Computed values

When SrCaLa4In2N2 [#139] is calculated with HSE06 (remark: without LO-TO splitting), the highest-frequency Γ mode without LO–TO splitting is 378 cm^-1.